formula	space group	system	method	VBM depth below vacuum [eV]	measured
CsCNS (100)	Pnma	4.0 Å film	PBE0@PBE	6.96	-
α-cristobalite SiO2 (001)	P4_12_12	6.9 Å film	DFT (LDA)	8.20	SiO2 (amorphous): ionisation energy 9.4 eV